First-principles data

orthorhombic Sc2S3 (No. 70), gallium substituting for scandium (site 2 of 2), 1 in 16 / r2SCAN+rVV10 / substitution energy 4.55 eV
Ti4NiGaN2 (P-6m2) / DFT (r2SCAN) / mean atomic volume 12.3 A^3/atom
LiNbO3-type ZnSnO3 (No. 161), carbon substituting for oxygen, 1 in 24 / AK13 / net spin magnetisation per cell 1.999 μB / largest local magnetic moment (spin contribution) 0.819 μB
monoclinic Ag2MnCr2S6 (No. 12), (010) facet, 15.4 Å film / hybrid DFT (HSE06) / total magnetic moment per atom 0.82 μ_B/atom
tetragonal MgHf2Ni2 (No. 127), (100) facet, 7.2 Å film / r2SCAN+rVV10 / calculated Eg 0.00 eV
Sn3PtS6Se2 (P3m1), Sb substituting for Se (next to 3 Pt), 1 in 6 / DFT-LDA (remark: doubtful: it includes the strain energy of another functional's geometry) / substitution energy 0.81 eV
orthorhombic GaVO4 (No. 30), silicon substituting for gallium, 12.5% Si / DFT (r2SCAN) / net spin magnetisation per cell 1 μB / largest local magnetic moment (spin contribution) 0.333 μB
tetragonal ScCuOS (No. 129), (100) facet, 10.8 Å film / HISS (remark: doubtful: the cells may differ in a second way, such as a distortion that only some of them made, so their differences needn't come from the stated change) / calculated direct band gap 3.072 eV
chalcopyrite-type ZnGeP2, molybdenum substituting for zinc, 1 in 8 / Hartree-Fock / calculated largest Eg near the Fermi energy 7.024 eV / calculated HOMO-LUMO gap 7.024 eV [expt.: undoped ZnGeP2 (chalcopyrite, I-42d): band gap = 2.2 eV (298 K)]
B-Nb2O5 (No. 15), vanadium substituting for niobium, 8.33% V / hybrid DFT (HSE06) / calculated largest Eg near the Fermi energy 3.776 eV / calculated HOMO-LUMO gap 3.776 eV [expt.: undoped Nb2O5 (phase not stated): band gap = 3.48 eV]
monoclinic VCr3Mo2Ge2 (No. 5) / DFT (PBEsol) / mean atomic volume 12.9 A^3/atom
monoclinic Zr8N2O3 (No. 12), (110) facet, 11.0 Å film / hybrid DFT (HSE06) / E_vac − EF 3.07 eV
La2ZnPtO6 (P21/c) / HISS / calculated Eg 4.28 eV
orthorhombic BaO2 (No. 62) / vdW-DF-cx (remark: doubtful: it includes the strain energy of another functional's geometry) / formation energy from the elements -2.10 eV atom⁻¹ [expt.: BaO2 (I4/mmm): formation enthalpy = -151 kcal/mol]
orthorhombic Pt6AuCu5 (No. 71), (001) facet, 11.6 Å film / DFT (PBEsol) (remark: doubtful) / density of states within about 0.2 eV of the Fermi energy 1.012 states/eV per atom
triclinic CuInBrI3 (No. 1), tellurium substituting for iodine (site 3 of 3), 1 in 15 / DD-RSH-CAM / calculated HOMO-LUMO gap 2.462 eV / net spin magnetisation per cell 1 μB / largest local magnetic moment (spin contribution) 0.605 μB
hexagonal close-packed Al, germanium substitutional, 2.08% Ge / hybrid DFT (HSE06) / density of states within about 0.4 eV of the Fermi energy 0.392 states/eV per atom
orthorhombic Mg2PN3 (No. 36), indium substituting for magnesium, 1 in 16 / DFT (PBEsol) (remark: doubtful: the moment doesn't fit the electron count, so bands are partly filled on this k-mesh) / net spin magnetisation per cell 0.889 μB / largest local magnetic moment (spin contribution) 0.146 μB
cubic Rb2NbCl6 (No. 225) / hybrid DFT (HSE06) / density of states within about 0.4 eV of the Fermi energy 0.799 states/eV per atom
monoclinic LaAl3O6 (No. 15) / DD-RSH-CAM / calculated largest Eg near the Fermi energy 7.803 eV / calculated HOMO-LUMO gap 7.803 eV
tetragonal Ba2IrPt3Ge4 (No. 115), neutral platinum self-interstitial, 30-atom cell / TM / density of states within about 0.4 eV of the Fermi energy 0.487 states/eV per atom
triclinic MoFeCo3 (No. 1) / DFT (PBEsol) (remark: doubtful: it relaxed to a cell whose proportions differ from the given one's by over 8%) / mean atomic volume 11.3 A^3/atom
rhombohedral Sc2SiSe (No. 166) / PET-OMAD-S (machine-learned potential) / formation energy from the elements -1.23 eV atom⁻¹
Sc5SiSe4, slab model of the (100) surface, about 9 Å thick ({310} on the underlying cubic axes) / HSE12s / density of states within about 0.2 eV of the Fermi energy 0.387 states/eV per atom
triclinic V2AgO6 (No. 2), (100) facet, 10.4 Å film / PBEsol+U (remark: doubtful: it includes the strain energy of another functional's geometry) / surface formation energy 0.42 J/m^2
monoclinic BaNiGa2 (No. 11) / HISS / density of states within about 0.4 eV of the Fermi energy 0.449 states/eV per atom
rhombohedral GaAl2B2As5 (No. 160) / DFT (PBEsol) / bulk elastic modulus 86 GPa
monoclinic BiRhBr6 (No. 5) / DFT-LDA (remark: doubtful) / hole effective mass (harmonic mean over directions) 2.409 m0
tetragonal PtNi2Ga (No. 119), neutral nickel-site vacancy (site 1 of 2), 32-atom cell / hybrid DFT (HSE06) / density of states within about 0.4 eV of the Fermi energy 0.713 states/eV per atom
rhombohedral CoPt2Pd (No. 166) / DFT (PBEsol) / lattice parameter a 2.711 angstrom / cell parameter along the c axis 26.33 angstrom / density 16.52 g/cm³ / avg. NN distance rNN 2.618 angstrom / smallest interatomic separation 2.587 angstrom
Mn2GeO4, (010) film, about 14 Å thick, with Co for the outermost Mn / DFT (r2SCAN) / total magnetic moment per atom 1.24 μ_B/atom
monoclinic YPtSi2 (No. 11) / DFT (r2SCAN) / density of states within about 0.4 eV of the Fermi energy 0.305 states/eV per atom